SiGe3O8 in Immm, no. 71; SevenNet-0 (machine-learned potential); energy of mixing from SiO2 and GeO2 in the P42/mnm structure 21.21 meV/atom